Calculated properties

formula	symmetry	system	functional	binding energy of a single interstitial He atom [eV]	relaxation volume of one He interstitial [Å3]	change in total magnetization of the cell upon insertion of one He atom [μB]
MgSiO3	C2221	interstitial He	DFT (r2SCAN)	-0.36	4.4	0.00
ZrNiGa2	I4mm	interstitial He	DFT (r2SCAN)	-3.03	8.4	0.00
Al3Os	P63/mmc	interstitial He	DFT (r2SCAN)	-1.69	3.1	0.00
Ni2ZrY	Pmn21	interstitial He	DFT (r2SCAN)	-1.91	4.9	0.00